| Compound | Symmetry | Theory | Cell volume per atom [A^3/atom] |
|---|---|---|---|
| Ba5SrPbSnO2 | P4/mmm, no. 123 | PBE+D3 | 32.2 |
| Pd2InSb | Pmn21 | GGA-PBEsol | 19.0 |
| In2AsSb | P3m1 | GGA-PBE | 33.0 |
| V2Te3 | R-3 | PET-OMat-S (machine-learned potential) | 25.0 |